Calculated properties

When ZrPd5Ga (space group P4/mmm) (+2% uniaxial strain along [001]) is calculated with HSE06, the DOS within ~0.2 eV of E_F is 0.143 states/eV per atom, the E_strain is 2.918 meV/atom and the uniaxial stress (tension positive) is 2.811 GPa. Measurements on VPt3 (phase not stated) find an ordered moment of 1 μB (for V, 1.7 K, atomically ordered). When Cu3Au-type VPt3 is calculated with v2-sregTM, the DOS within ~0.2 eV of E_F is 0.950 states/eV per atom, the spin polarisation in the vicinity of the Fermi level is 67.02 % and the max. atomic spin moment m_s is 1.437 μB. When SrYMg4Pt2 (space group Amm2, #38) (-2% uniaxial strain along [100]) is calculated with r2SCAN+SOC, the DOS within ~0.2 eV of E_F is 0.563 states/eV per atom. When MoW2Se3Te3 (space group P3m1, #156) (at 2 GPa) is calculated with optB88-vdW, the DOS within ~0.2 eV of E_F is 0.374 states/eV per atom. We ran vdW-DF-C09 on rock-salt InN (space group Fm-3m) (at 1 GPa) and found that its DOS within ~0.2 eV of E_F is 0.051 states/eV per atom, its G_Hill is 107.7 GPa, its VRH Young's modulus is 267.6 GPa, its C11 is 294.2 GPa, its C12 is 112.7 GPa and its C44 is 120.8 GPa. We ran LAK on B27 TiSi (+6.75% shear strain between [001] and [010]) and found that its DOS within ~0.2 eV of E_F is 0.276 states/eV per atom. When GdPdGe (space group P-62m, #189) is calculated with PBEsol+SOC, the DOS within ~0.2 eV of E_F is 0.322 states/eV per atom, the max. atomic spin moment m_s is 6.760 μB and the maximum magnitude of the site-projected orbital moment is 0.037 μB. When rammelsbergite (NiAs2) (space group Pnnm, #58) (+2.25% biaxial strain in the (001) plane, other dimensions held) is calculated with PBEsol, the DOS within ~0.2 eV of E_F is 0.426 states/eV per atom, the E_strain is 13.93 meV/atom and the direction-averaged in-plane stress σ_ip (positive for tension) is 6.101 GPa.